{"compound": "Zr4CSb2As", "space_group": "P-3m1", "method": "r²SCAN", "calculated band gap E_g [eV]": 0.00}